Computed values

At the DFT-r2SCAN level, the (10-10) facet of ZnS (zinc(II) sulfide) (P63mc) (Zn7S7 termination above Zn6S6) shows a surface energy γ of 0.98 J/m².
According to DFT-r2SCAN, the (001) Zr2Hf2C3 surface (C2/m) (Hf termination above C) has a surface energy γ of 2.23 J/m².
According to DFT-r2SCAN, the (10-11) surface of Sc6Mg3O (R-3m) (ending in half a plane of O over ScMg2) has a surface energy γ of 0.97 J/m².
At the DFT-r2SCAN level, the (103) surface of LaPd2As2 (I4/mmm) (ending in Pd over As) shows a surface energy γ of 0.67 J/m².
According to DFT-r2SCAN, the (110) β-magnesium molybdate surface (C2/m) (O termination above O and Mg) has a surface energy γ of 0.32 J/m².
At the DFT-r2SCAN level, the (001) RhNbP surface (Pnma) (Nb termination above P) shows a surface energy γ of 2.23 J/m².
At the r²SCAN+rVV10 level, the (10-10) AuBaSb surface (P63/mmc) (half a plane of Ba termination above AuSb) shows a surface energy γ of 1.02 J/m².
At the DFT-r2SCAN level, the (010) facet of BaMgF4 (barium magnesium tetrafluoride) (Cmc21) (F termination above F and Ba) shows a surface energy γ of 0.38 J/m².